We ran TM on ordered HgSe0.5Te0.5 [I-42m, no. 121] (remark: doubtful: it includes the strain energy of another functional's geometry) and found that its total energy minus that of the P-4m2 configuration in which 33% of pairs are unlike is -2.112 meV/atom.